{"formula": "C3NH5Br", "case": "2D sheet", "xc": "GGA-PBEsol", "IP [eV]": 6.79}
{"formula": "Rh2Sb (1 0 0) surface", "sg": "No. 62", "case": "thickness t = 8.5 Å", "xc": "N12", "work function φ [eV]": 4.06}
{"formula": "Sr2AgCu3P4", "sg": "No. 115", "case": "neutral Cu vacancy (V_Cu) (4-fold site), 30-atom cell, chemical potentials of the pure elements", "xc": "r²SCAN+SOC", "remark": "doubtful: it includes the strain energy of another functional's geometry", "defect formation enthalpy ΔHf [eV]": 0.61}
{"formula": "Ba3Au8Sn3", "sg": "No. 2", "case": "Al replacing Sn (Al_Sn) (5-fold site), 1 out of 6", "xc": "LDA", "remark": "doubtful: it includes the strain energy of another functional's geometry", "substitution energy E_sub [eV]": -0.26}
{"formula": "TiPt2Ga", "sg": "No. 59", "case": "Zn replacing Ga (Zn_Ga), 1 out of 8", "xc": "HSE", "density of states within about 0.4 eV of the Fermi energy [states/eV per atom]": 0.384}
{"formula": "Na2SO3", "sg": "P-3", "case": "neutral Na-on-S antisite, 36-atom cell, from the pure elements", "xc": "r²SCAN+rVV10", "defect formation enthalpy ΔHf [eV]": 6.59}
{"formula": "Fr2Ni3S4", "sg": "Fmmm", "case": "(110) surface, 5.1 Å film", "xc": "r²SCAN", "IP [eV]": 2.92}
{"formula": "Ag5Ga4 (1 0 0) surface", "sg": "No. 139", "case": "thickness t = 9.9 Å", "xc": "GGA-PBEsol", "surface energy [J/m^2]": 0.88}
{"formula": "Ge2MnSe4", "sg": "R-3m", "case": "Re substituting for Mn, 1 in 4", "xc": "r²SCAN+rVV10", "remark": "doubtful: two programs disagree under rVV10", "spin polarisation in the vicinity of the Fermi level [%]": 31.16, "M_tot per cell [Bohr magnetons]": 13.15}
{"formula": "monoclinic strontium orthosilicate", "case": "S replacing O (S_O) (site 3 of 4), 1 out of 16", "xc": "HSE", "calculated widest DOS gap near the Fermi level EF [eV]": 5.628, "calculated energy gap between occupied and unoccupied states [eV]": 5.628}
{"formula": "Nb3TiC2Sn2", "sg": "P3m1", "case": "neutral C vacancy (next to 6 Nb), 32-atom cell", "xc": "r²SCAN", "density of states within about 0.4 eV of the Fermi energy [states/eV per atom]": 0.533}
{"formula": "Sc2BiO2", "sg": "I4/mmm", "xc": "GGA-PBEsol", "C33 [GPa]": 130.6, "C44 [GPa]": 20.19, "polycrystalline Poisson's ratio ν (Hill average)": 0.305, "polycrystalline longitudinal elastic wave velocity vl [km s⁻¹]": 4.532, "speed of sound (shear waves, polycrystal) [km s⁻¹]": 2.399, "Debye temperature derived from elastic moduli [K]": 312.1}
{"formula": "WIr2Co", "sg": "No. 38", "case": "In replacing Ir (In_Ir) (site 3 of 3), 1 out of 16", "xc": "GGA-PBEsol", "density of states within about 0.4 eV of the Fermi energy [states/eV per atom]": 0.693, "spin polarisation in the vicinity of the Fermi level [%]": 2.33, "largest local magnetic moment (spin contribution) [Bohr magnetons]": 0.869}
{"formula": "CoPdSn2", "sg": "P-3m1", "case": "(10-10) surface, 6.8 Å film", "xc": "BLYP", "work function φ [eV]": 3.83}
{"formula": "SrTl2S2", "sg": "No. 166", "xc": "r²SCAN+rVV10", "C44 [GPa]": 24.44, "polycrystalline Poisson's ratio ν (Hill average)": 0.256}
{"formula": "Pt2Pd7", "sg": "No. 162", "xc": "r²SCAN", "lattice parameter a [Å]": 4.788, "unit cell dimension c [Å]": 6.788}
{"formula": "Hf2CrMn3", "sg": "No. 166", "case": "Ti replacing Mn (Ti_Mn), 1 out of 12", "xc": "GGA-PBEsol", "substitution energy E_sub [eV]": 0.28}
{"formula": "CaLaCuGa (1 1 0) surface", "sg": "No. 216", "case": "thickness t = 7.7 Å", "xc": "GGA-PBEsol", "density of states within about 0.2 eV of the Fermi energy [states/eV per atom]": 0.722}
{"formula": "RbNa2SbO4", "sg": "No. 23", "xc": "r²SCAN", "V/N [Å³ per atom]": 16.9}
{"formula": "AlNbCN", "sg": "No. 156", "case": "Mo replacing Nb (Mo_Nb) (next to 1 C and 4 N), 1 out of 12", "xc": "r²SCAN+rVV10", "substitution energy E_sub [eV]": 1.33}
{"formula": "strontium dithionate (SrS2O6)", "sg": "No. 146", "case": "2D sheet, 3-layer", "xc": "HSE06+D3", "remark": "doubtful: the cells may differ in a second way, such as a distortion that only some of them made, so their differences needn't come from the stated change", "calculated smallest direct gap [eV]": 7.176}
{"formula": "Zr6AlAs2", "sg": "P-62m", "xc": "MS-B86bl", "V/N [Å³ per atom]": 20.3}
{"formula": "CoPtNi2", "sg": "I-4m2", "case": "neutral Ni-on-Pt antisite, 32-atom cell, from the pure elements", "xc": "GGA-PBEsol", "defect formation enthalpy ΔHf [eV]": 0.40}
{"formula": "MnGaGe", "sg": "No. 129", "case": "Cu replacing Ge (Cu_Ge), 1 out of 8", "xc": "WC", "remark": "doubtful", "M_tot per cell [Bohr magnetons]": 15.26}